With HSE06-D3(BJ)//r2SCAN+rVV10, we obtain for the reaction Al* + 3 F* + 3 Hacac(g) → Al vacancy + Al(acac)3(g) + 3 HF(g) at a top Al atom (originally bonded to 5 F) on amorphous AlF<sub>3</sub> (a-AlF<sub>3</sub>) (1.39 nm² supercell) (remark: r2SCAN+rVV10 missed its lab check on which materials etch; one site of one small amorphous model) a ΔE<sub>rxn</sub> per atom removed (overall reaction) of 2.76 eV.

With r2SCAN+rVV10, we obtain for the reaction Al* + 3 F* + Sn(acac)2(g) → Al vacancy + AlF2(acac)(g) + SnF(acac)(g) at a top Al atom (originally bonded to 3 F and 3 O) on fluorinated α-Al<sub>2</sub>O<sub>3</sub>(0001) with 10.2×10¹⁴ F/cm² (reconstructed surface, 1.37 nm² cell) (remark: this method missed its lab check on which materials etch; the starting site has a lower form; the surface has many rebuilt forms, and lower ones may exist) a ΔE<sub>rxn</sub> per atom removed (overall reaction) of 3.30 eV.

With r2SCAN+rVV10, we obtain for the etch reaction HfF4(s) + HBr(g) → HfF3Br(g) + HF(g) of periodic bulk crystal of HfF<sub>4</sub> (C2/c) a ΔE<sub>rxn</sub> per atom removed (overall reaction) of 2.90 eV.

With r2SCAN+rVV10, we obtain for the reaction Hf* + 4 F* + 2 NH3(g) → HfF4(NH3)2(g) at the added Hf atom (originally bonded to 6 F) on (100) HfF<sub>4</sub> with one additional HfF<sub>4</sub> unit (1.52 nm² supercell) (remark: not checked against measurements) a ΔE<sub>rxn</sub> per atom removed (overall reaction) of 0.07 eV.